Formula; Space group; Case; Method; Remark; Result
FePtNi; I4mm; -; PBEsol+SOC; -; "average DOS within approximately ±0.2 eV of the Fermi level 0.847 states/eV per atom; maximum site-projected spin moment 2.745 μB; maximum absolute m_orb over all atomic sites 0.058 μB"
tetragonal NbNiCu2; P4mm; using the MoNiCu2 cell parameters; GGA-PBEsol; -; "average DOS within approximately ±0.2 eV of the Fermi level 0.616 states/eV per atom; ⟨vF⟩ 4.354 10⁵ m/s"
hexagonal MoRhNi; P6_3/mmc; -; WC; -; "average DOS within approximately ±0.2 eV of the Fermi level 1.579 states/eV per atom; spin polarisation near the Fermi level 12.39 %; maximum site-projected spin moment 0.293 μB"
tetragonal Hf2Ru; P4/mmm; using the Ta2Ru cell parameters; HSE; -; average DOS within approximately ±0.2 eV of the Fermi level 0.590 states/eV per atom
orthorhombic TiW2NbC4; Pmm2; -; DFT-LDA; -; average DOS within approximately ±0.2 eV of the Fermi level 0.375 states/eV per atom
tetragonal MoPtAl2; P4/mmm; (001) plane strained biaxially by -3%, remaining dimensions unchanged; r2SCAN-L; -; "average DOS within approximately ±0.2 eV of the Fermi level 0.696 states/eV per atom; ⟨vF⟩ 3.164 10⁵ m/s; energy difference ΔE with respect to the unstrained lattice 37.27 meV atom⁻¹; mean in-plane stress σ∥ (positive = tensile) -14.27 GPa"
cubic Ru2CuAl; Fm-3m; -; HSE; -; "average DOS within approximately ±0.2 eV of the Fermi level 0.927 states/eV per atom; ⟨vF⟩ 4.468 10⁵ m/s"
rhombohedral Ga4BSb5; R3m; using the Al4BSb5 cell parameters; GGA-PBEsol; -; average DOS within approximately ±0.2 eV of the Fermi level 0.041 states/eV per atom
Sc2AgZn; Cmcm; -; DFT-LDA; -; average DOS within approximately ±0.2 eV of the Fermi level 0.693 states/eV per atom
orthorhombic TiGa; Cmcm; -; MS-PBEl; -; "average DOS within approximately ±0.2 eV of the Fermi level 0.717 states/eV per atom; ⟨vF⟩ 3.974 10⁵ m/s"
cubic ZrAgAu4; F-43m; -; GGA-PBEsol; -; "average DOS within approximately ±0.2 eV of the Fermi level 0.578 states/eV per atom; Hill-averaged shear modulus GH 47.22 GPa; modulus of elasticity (Hill average) 128.9 GPa; elastic constant C11 202.5 GPa; elastic constant C12 137.6 GPa; elastic constant C44 60.70 GPa"
cubic ZrPt4Sn; F-43m; using the ZrNi4Sn cell parameters; LDA+SOC; -; average DOS within approximately ±0.2 eV of the Fermi level 0.322 states/eV per atom
hexagonal Mn2CSb; P6_3/mmc; using the Nb2CSb cell parameters; mBEEF; -; "average DOS within approximately ±0.2 eV of the Fermi level 0.696 states/eV per atom; spin polarisation near the Fermi level -4.82 %; maximum site-projected spin moment 3.568 μB"
tetragonal Nb2Ru; I4/mcm; -; DFT-LDA; -; average DOS within approximately ±0.2 eV of the Fermi level 1.054 states/eV per atom
tetragonal CaPdAl6; P4/mmm; (001) plane strained biaxially by -2.4%, remaining dimensions unchanged; r²SCAN; -; "average DOS within approximately ±0.2 eV of the Fermi level 0.268 states/eV per atom; energy difference ΔE with respect to the unstrained lattice 11.97 meV atom⁻¹; mean in-plane stress σ∥ (positive = tensile) -4.496 GPa"
ScGa3Al2; P-3m1; -; HSE; -; average DOS within approximately ±0.2 eV of the Fermi level 0.193 states/eV per atom
Ni5Al4Si; P4/mmm; -; PBEsol+SOC; -; average DOS within approximately ±0.2 eV of the Fermi level 0.380 states/eV per atom
monoclinic In2Al2N3As; Cm; -; LAK; -; average DOS within approximately ±0.2 eV of the Fermi level 0.037 states/eV per atom
monoclinic VWS2Se2; Cm; using the MoWS2Se2 cell parameters; HSE; -; average DOS within approximately ±0.2 eV of the Fermi level 0.340 states/eV per atom
NiCoO2; R-3m; -; AM05; -; "average DOS within approximately ±0.2 eV of the Fermi level 0.592 states/eV per atom; ⟨vF⟩ 2.018 10⁵ m/s"
hexagonal HfZrCSb; P6_3mc; -; r²SCAN; -; average DOS within approximately ±0.2 eV of the Fermi level 0.471 states/eV per atom
hexagonal Pd2Cu3In3; P-62m; using the Pd2Au3In3 cell parameters; PBEsol+SOC; -; average DOS within approximately ±0.2 eV of the Fermi level 0.245 states/eV per atom
η-AuSn4; Ccce; -0.8% [001] uniaxial strain; rMS-RPBEl; -; average DOS within approximately ±0.2 eV of the Fermi level 0.434 states/eV per atom
cubic LaYInAl; F-43m; using the LaYInZn cell parameters; GGA-PBEsol; -; "average DOS within approximately ±0.2 eV of the Fermi level 0.460 states/eV per atom; ⟨vF⟩ 4.581 10⁵ m/s"
tetragonal Hf2CO; P4/nmm; -; r²SCAN; -; average DOS within approximately ±0.2 eV of the Fermi level 0.319 states/eV per atom
tetragonal TiTaIn2; P4/mmm; -; PBEsol+SOC; -; average DOS within approximately ±0.2 eV of the Fermi level 0.633 states/eV per atom
Sc2RuAl; Fm-3m; -; HSE; -; "average DOS within approximately ±0.2 eV of the Fermi level 0.445 states/eV per atom; ⟨vF⟩ 5.633 10⁵ m/s"
NbMoRuC; P-6m2; -; HSEsol; -; average DOS within approximately ±0.2 eV of the Fermi level 0.457 states/eV per atom
rhombohedral GaAu2Sb; R-3m; -; BEEF-vdW; -; "average DOS within approximately ±0.2 eV of the Fermi level 0.455 states/eV per atom; ⟨vF⟩ 10.34 10⁵ m/s"
orthorhombic Ni5Al3; Cmmm; (010) biaxial strain, ε = +1%; WC; -; average DOS within approximately ±0.2 eV of the Fermi level 0.484 states/eV per atom
monoclinic Hf2CrMn2Fe; C2/m; -; r2SCAN+rVV10; doubtful; "average DOS within approximately ±0.2 eV of the Fermi level 0.609 states/eV per atom; spin polarisation near the Fermi level 34.01 %; maximum site-projected spin moment 2.805 μB"
orthorhombic PtNO2F6; Cmmm; -; DFT-LDA; -; "average DOS within approximately ±0.2 eV of the Fermi level 0.748 states/eV per atom; spin polarisation near the Fermi level -59.31 %; maximum site-projected spin moment 0.448 μB"